{"compound": "C12H34Gd2N2O26P4", "space_group": "P-1", "method": "r2SCAN+rVV10", "mean Gd spin moment together with the spin it induces in its surroundings [μB]": 7}
{"compound": "SrMnF4", "space_group": "I41/a", "method": "r2SCAN+U", "mean Mn spin moment together with the spin it induces in its surroundings [μB]": 5}
{"compound": "RbCaRuCl6", "space_group": "P312", "method": "r2SCAN+rVV10", "mean Ru spin moment together with the spin it induces in its surroundings [μB]": 1}
{"compound": "Sr4GaMoO8", "space_group": "Cmmm", "method": "r2SCAN+U", "mean Mo spin moment together with the spin it induces in its surroundings [μB]": 1}
{"compound": "Li2SrCoO4", "space_group": "I-42m", "method": "r2SCAN+U", "mean Co spin moment together with the spin it induces in its surroundings [μB]": 5}
{"compound": "Sr4CuZnW2O12", "space_group": "P4/m", "method": "r2SCAN+U", "mean Cu spin moment together with the spin it induces in its surroundings [μB]": 1}
{"compound": "FeTiO3", "space_group": "Cc", "method": "r2SCAN+U", "mean Fe spin moment together with the spin it induces in its surroundings [μB]": 4}
{"compound": "Na5Co2S4Br", "space_group": "I4mm", "method": "DFT-r2SCAN", "mean Co spin moment together with the spin it induces in its surroundings [μB]": 2.77}
{"compound": "CrSnO4", "space_group": "C2/m", "method": "r2SCAN+U", "mean Cr spin moment together with the spin it induces in its surroundings [μB]": 2}
{"compound": "Sr2Fe(BO3)2", "space_group": "C2/m", "method": "r2SCAN+U", "mean Fe spin moment together with the spin it induces in its surroundings [μB]": 4}
{"compound": "HgOsCl6", "space_group": "C2/c", "method": "r2SCAN+rVV10", "mean Os spin moment together with the spin it induces in its surroundings [μB]": 2}
{"compound": "GdYH2Br4", "space_group": "P-6m2", "method": "r2SCAN+rVV10", "mean Gd spin moment together with the spin it induces in its surroundings [μB]": 7}
{"compound": "Ag2RuO4", "space_group": "Pnma", "method": "DFT-r2SCAN", "mean Ru spin moment together with the spin it induces in its surroundings [μB]": 1.88}
{"compound": "BiCo(PO4)2", "space_group": "P-3m1", "method": "r2SCAN+U", "mean Co spin moment together with the spin it induces in its surroundings [μB]": 4}
{"compound": "Rb3TcO3", "space_group": "Cmcm", "method": "DFT-r2SCAN", "mean Tc spin moment together with the spin it induces in its surroundings [μB]": 2}
{"compound": "HgFeF6", "space_group": "P-1", "method": "r2SCAN+U", "mean Fe spin moment together with the spin it induces in its surroundings [μB]": 4}
{"compound": "AgMg3Cl8", "space_group": "C2/m", "method": "r2SCAN+rVV10", "mean Ag spin moment together with the spin it induces in its surroundings [μB]": 1}
{"compound": "RbV2MoO8", "space_group": "P-1", "method": "r2SCAN+U", "mean Mo spin moment together with the spin it induces in its surroundings [μB]": 1}
{"compound": "BaMnMo2O8", "space_group": "R-3", "method": "r2SCAN+U", "mean Mn spin moment together with the spin it induces in its surroundings [μB]": 5}
{"compound": "Fe2(C2O4)(HPO4)2·2H2O", "space_group": "P-1", "method": "r2SCAN+U+rVV10", "mean Fe spin moment together with the spin it induces in its surroundings [μB]": 5}
{"compound": "alpha-sodium ferrite", "method": "r2SCAN+U", "mean Fe spin moment together with the spin it induces in its surroundings [μB]": 5}
{"compound": "Y2NiCoO6", "space_group": "P21/c", "method": "DFT-r2SCAN", "mean Ni spin moment together with the spin it induces in its surroundings [μB]": 1.76, "mean Co spin moment together with the spin it induces in its surroundings [μB]": 1.24}
{"compound": "CaMnOSe", "space_group": "Pnma", "method": "DFT-r2SCAN", "mean Mn spin moment together with the spin it induces in its surroundings [μB]": 5}
{"compound": "Rb2LiVI6", "space_group": "C2/m", "method": "r2SCAN+U+rVV10", "mean V spin moment together with the spin it induces in its surroundings [μB]": 2}
{"compound": "CoRuZnSn", "space_group": "F-43m", "method": "DFT-r2SCAN", "mean Co spin moment together with the spin it induces in its surroundings [μB]": 0.72}
{"compound": "SrLaZnRuO6", "space_group": "Pc", "method": "DFT-r2SCAN", "mean Ru spin moment together with the spin it induces in its surroundings [μB]": 3}
{"compound": "ScZrF6", "space_group": "Fm-3m", "method": "DFT-r2SCAN", "mean Zr spin moment together with the spin it induces in its surroundings [μB]": 1}
{"compound": "NiSnTeO6", "space_group": "P-31c", "method": "r2SCAN+U", "mean Ni spin moment together with the spin it induces in its surroundings [μB]": 2}
{"compound": "huntite-type gadolinium chromium borate", "method": "r2SCAN+U", "mean Gd spin moment together with the spin it induces in its surroundings [μB]": 7, "mean Cr spin moment together with the spin it induces in its surroundings [μB]": 3}
{"compound": "double perovskite Sr2NiIrO6", "space_group": "P21/c", "method": "r2SCAN+U", "mean Ni spin moment together with the spin it induces in its surroundings [μB]": 2, "mean Ir spin moment together with the spin it induces in its surroundings [μB]": 3}
{"compound": "LiFe2P3O10", "space_group": "P21/m", "method": "r2SCAN+U", "mean Fe spin moment together with the spin it induces in its surroundings [μB]": 4}
{"compound": "Mg2Ga3CrS8", "space_group": "R-3m", "method": "DFT-r2SCAN", "mean Cr spin moment together with the spin it induces in its surroundings [μB]": 3}